DFT results

Sc2In2AlGaN6 [Pm, no. 6]
functional: DFT-PBEsol
remark: doubtful: it includes the strain energy of another functional's geometry
mixing enthalpy with respect to P21/m ScInGaN3 and P21/m ScInAlN3: 2.428 meV per atom

HfZrVTiO8 [Pm, no. 6]
functional: DFT-PBEsol
E_f: -3.06 eV/atom